First-principles data

DD-RSH-CAM gives Sb substituting for Ga (SbGa) in 3C-GaP (remark: a charge may not be stable) a (1-/0) charge transition level above the VBM of 2.23 eV and a (1-/0) charge transition level below the CBM of 0.08 eV.
DLPNO-CCSD(T)/CBS//B3LYP-D4 plus ωB97M-V/SMD solvation with no outer waters and a literature proton hydration energy predicts that the aqueous equilibrium [ZrCl(OH)(H2O)6]²⁺ + Cl⁻ + H⁺ ⇌ [ZrCl2(H2O)6]²⁺ + H2O (remark: not checked against measurements, and ωB97M-V/SMD's mean absolute error on binding constants is 8.1 log units) has a log Keq at 25 °C of 3.6.
r2SCAN+rVV10//rev-vdW-DF2 predicts that the reaction Rh(acac)3* + O* → Rh(CH3C(O)CHC(CH2)O)(acac)2* + OH* on Rh(211) (acac: acetylacetonate) (remark: the same calculation in rev-vdW-DF2 missed its lab check; the slab's lower magnetic state isn't used) has an activation barrier from reactants adsorbed at infinite separation of 0.91 eV.
RPBE-D3//r2SCAN+rVV10 predicts that SiCl4 on clean GaN(10-10) (coverage 1.01 per nm², intact) (remark: not checked against measurements; at best metastable, as a reacted form is lower in r2SCAN+rVV10) has an E_slab+ads − E_slab − E_ads,free of -0.57 eV.
one-shot HSE06 on r2SCAN+rVV10 orbitals and geometries predicts that a free-standing (101) film of 6 cation layers cut from polar orthorhombic (Pca21) ZrO2 (polar axis c, bare) (remark: not checked against measurements; it may have no barrier to the lower form; only metastable; the k-mesh can miss a band edge) has an IP of the P+ surface of 5.76 eV, an IP on the negative side of the polarization of 7.24 eV, an Eea (positively polarised face) of 1.54 eV, a depth of the conduction band minimum below the vacuum level of the negative polar face of 3.03 eV and a theoretical band gap Eg (counting any surface states) of 4.2 eV.
HISS predicts that a Si dangling bond (two O neighbors and one Si neighbor) near the interface between SiO2 and Si0.75Ge0.25(110) pseudomorphically strained to Si (1.4 Å into the amorphous SiO2 from interface 1, total charge 0, reaction: Si-H → bare Si + H on a nearby anion) (remark: one path at one site in one model; the same calculation in HSE06 missed its lab check) has a forward energy barrier of 3.74 eV, a reverse energy barrier of 1.01 eV and a ΔE_rxn of 2.72 eV.
r2SCAN predicts that an O atom (bonded to 2 In and 2 Zn; to 1 In and 2 Zn without the defect; 3.39 Å from the defect) at interstitial H (charge +1; as a hydroxyl; nearest metals Zn at 2.3 Å, Zn at 2.3 Å, Zn at 2.7 Å, Zn at 2.7 Å and Ga at 2.8 Å) in amorphous In-Ga-Zn oxide (In:Ga:Zn = 2:1:3) (remark: not checked against measurements; a learned potential made the glass; without the cell's charged background, about 0.2 eV higher per unit of positive charge; with the core hole its sign may differ) has an O 1s XPS binding energy shift (initial-state approximation) referenced to the mean of all O sites in the defect-free film of 0.12 eV and an initial-state contribution to the O 1s binding energy shift, referenced to the same atom with no defect present of 0.00 eV.
DD-RSH-CAM gives Sr on Hf's site in monoclinic HfO2 (P21/c) a nearest-neighbour Sr–O distance, charge state -2 of 2.26 Å and a Δr(Sr) from the lattice site, q = -2 of 0.09 Å.
r2SCAN ΔSCF predicts that a Ga atom (with a share of the trapped electrons; neighbours O at 1.85, 1.87 and 1.91 Å; nearest metal In at 2.69 Å; 5.87 Å from the defect) at interstitial H (charge -1; as a hydroxyl; nearest metals Zn at 2.5 Å, In at 2.6 Å, In at 2.6 Å, Zn at 2.9 Å and Ga at 3.0 Å) in amorphous multicomponent oxide with In, Ga and Zn cations in a mole ratio of 2:2:1 (remark: not checked against measurements; a learned potential made the glass; metals trap two of the electrons, and in HSE06 such forms are almost never as stable as charge +1; includes a lasting rearrangement of the glass; without the cell's charged background, about 0.2 eV higher per unit of positive charge) has a Ga 2p XPS binding energy shift vs. the mean over Ga atoms in the defect-free film of -0.79 eV.
ωB97M-V//ωB97X-D3(BJ) gives the gas-phase dissociation WO2(NH2)2⁻ → WO(NH2)2⁻ + O (remark: not checked against measurements) a ΔE of dissociation at 0 K of 7.23 eV.
optB88-vdW//r2SCAN+rVV10 gives the reaction O-H* + Mo(PhEt)2 → O-Mo(PhEt)(PhEt·H)* (Mo(PhEt)2 = bis(ethylbenzene)molybdenum) at a full inhibitor layer of (dimethylamino)trimethylsilane (bound by SiMe3(NMe2) + H* → SiC3H9* + C2H7N; 2.8 per nm²), less one molecule per cell, on amorphous SiO2 surface with an OH density of 4.1 nm⁻² (1.45 nm² cell) (remark: not checked against measurements; one patch of a glass that a learned potential made; the slab has a lower form) an energy of the adsorbed products relative to the separated reactants of -0.36 eV.
ωB97X-D3(BJ) gives gaseous Ti(CH2SiMe3)Cl3⁻ (doublet, anion of: trichloro(trimethylsilylmethyl)titanium) a Ti Hirshfeld charge of 0.30 e, a Hirshfeld charge on the trimethylsilylmethyl ligand of -0.37 e, a minimum Hirshfeld atomic charge q(Cl) of -0.33 e, a most positive chlorine Hirshfeld atomic charge of -0.30 e, a Hirshfeld Nα − Nβ for the Ti atom of 0.90 and a Hirshfeld spin population on the trimethylsilylmethyl ligand of 0.02.
r2SCAN gives an In atom (neighbours O at 2.08, 2.14, 2.14, 2.18 and 2.24 Å; nearest metal Zn at 2.93 Å; 7.38 Å from the defect) at an O vacancy (charge +1; the missing O was bonded to 1 In and 3 Zn; nearest metals In at 2.2 Å, Zn at 2.4 Å, Zn at 2.5 Å, Zn at 2.6 Å and Zn at 3.3 Å) in amorphous In-Zn oxide (In:Zn = 1:2) (remark: a learned potential made the glass; the structure isn't a minimum in HSE06; it may ionize in a larger cell; this form is never the stable one in HSE06) a s-orbital spin population in the atom's PAW sphere of 0.001 electrons, an α minus β p-electron population in the atom's PAW sphere of 0.000 electrons and a d spin density integrated over the atom's PAW sphere of 0.000 electrons.
r2SCAN gives a Ga atom (bonded to 4 O; 3.46 Å from the defect) at an O vacancy (charge 0; the missing O was bonded to 1 Ga and 2 Zn; nearest metals Zn at 1.4 Å, Ga at 1.5 Å, Zn at 2.2 Å, Ga at 3.2 Å and Ga at 3.5 Å) in amorphous Ga-Zn oxide (Ga:Zn = 1:2) (remark: such values missed their lab check; a learned potential made the glass) a NQCC C_Q for Ga-71 of -9.9 MHz and a η (EFG) of 0.74.
PBE0-D3(BJ)//ωB97X-D3(BJ) predicts that the gas-phase dissociative ionization e⁻ + Hf(NMe2)3(OH) → Hf(NMe2)2(OH)⁺ + NMe2 + 2 e⁻ (remark: not checked against measurements) has a 0 K thermochemical threshold energy of 9.48 eV.
r2SCAN ΔSCF on r2SCAN+rVV10 geometries predicts that a C atom (bonded to 2 H, C and Si) of intact adsorbed Si(nPr)Cl3 on clean Mo(110) surface (coverage 0.89 per nm²) (remark: its lab check passed, but had no case like this; at best metastable, as a reacted form is lower) has a C 1s core-level binding energy relative to EF (calibrated against one experimental peak) of 284.86 eV.